Calculated properties

We ran r²SCAN on Rb₂SnSeTe (space group P2₁/m, monoclinic) and found that its d_avg (Rb site to first-shell neighbours) is 3.595 Å. When Rb₂Au₂SeS₅ (space group C2, monoclinic) is calculated with HSE06, the d_avg (Rb site to first-shell neighbours) is 3.578 Å. When Rb₄RuO₄ (space group C2/m, monoclinic) is calculated with r²SCAN, the d_avg (Rb site to first-shell neighbours) is 2.884 Å.